Ag₂Mg₄La (P4₂/mnm) by r²SCAN → main component Vzz of the EFG tensor at La 3.43 ×10²¹ V/m², quadrupole asymmetry parameter for lanthanum 0.89, magnitude of the La quadrupole coupling constant 17.1 MHz, highest nuclear quadrupole resonance frequency of lanthanum 3.34 MHz, main component Vzz of the EFG tensor at Mg 0.79 ×10²¹ V/m², quadrupole asymmetry parameter for magnesium 0.11
C₇H₉FO₃ (P2₁2₁2₁) by r²SCAN + SOC → spin splitting ΔEVB 0.00 meV, conduction-band spin splitting 0.00 meV
RuMnCrGe (F-43m) by r²SCAN → mean atoms-in-molecules (AIM) charge on Cr 0.59 e, mean atoms-in-molecules (AIM) charge on Mn 0.53 e, mean atoms-in-molecules (AIM) charge on Ru -0.84 e, mean atoms-in-molecules (AIM) charge on Ge -0.28 e
CoThSb (F-43m) by r²SCAN → DOS effective mass md* of the conduction band 2.4 m_0, effective density of states in the conduction band at 300 K 9.4e+19 cm⁻³, energy offset of the second conduction band from the first 0.86 eV, hole effective mass mh* 1.3 m_0, mh* (DOS) 5.6 m_0, effective DOS Nv (T = 300 K) 3.3e+20 cm⁻³